{"formula": "SiHF3* dissociation to SiF3* + H* at the (321) surface of molybdenum", "xc": "RPBE//rev-vdW-DF2", "remark": "the path may rise further; it probably has a faster way to split; only an estimate, as no saddle converged; the reactant is unbound in this method, so this means little", "Ea from the adsorbed reactant [eV]": 0.40}
{"formula": "IGZO (InGaZnO4)", "sg": "No. 10", "case": "Al on the Ga site neighboring an O vacancy (Al(Ga)–V(O)), with an ordered cation distribution, O site with local environment 1 Ga + 3 In, mean neighbour distance 2.15 Å, net spin moment 1 μB when the charge is +1 and 0 μB when it is 0, in a metastable geometry when it is 0", "xc": "r2SCAN", "remark": "one charge is never the lowest (negative U); the pair isn't bound at some charges; one charge would lose its carrier to a band; such energies were too low in their lab check", "Franck-Condon photoionization energy for electron release from charge 0 [eV]": 0.72, "vertical PL energy, valence band hole captured by the defect at q = 0 [eV]": 1.07}
{"formula": "slab model of the orthorhombic Pca21 HfO2 (011) surface (free-standing, 4 cation layers)", "case": "uncapped clean surfaces, c-axis polar", "xc": "LDA on r²SCAN+rVV10 geometries", "remark": "not checked against measurements", "total energy of the corresponding bulk phase relative to the bulk m-phase (P21/c) [meV per cation]": 48.6}
{"formula": "gaseous SnMe2(OH)2", "case": "name: dihydroxodimethyltin", "xc": "ωB97M-V//ωB97X-D3(BJ)", "remark": "not checked against measurements", "IE_v [eV]": 10.25, "adiabatic ionization potential [eV]": 9.56, "adiabatic electron affinity [eV]": 0.01, "anion vertical detachment energy [eV]": 1.61}